According to DFT (r2SCAN), Fe1 Sb3 Ti2 in P63/mmc has a volume per atom of 21.1 A^3/atom.